DFT results

According to r2SCAN, of the electrons alone, Li2BeSe2 (P-4m2) has a double refraction of 0.064 and a refractive index of 2.325. At the r2SCAN meta-GGA level, Y4Ru2Te3 (C2/m) shows a magnetization M of 0.00 μ_B/atom. At the r2SCAN+rVV10 level, PbO (Ibam) shows a magnetization M of 0.00 μ_B/atom. At the DFT (PBEsol) level, Rb2K7(BH4)2 (I-4m2) shows a formation energy per atom of -0.24 eV atom⁻¹.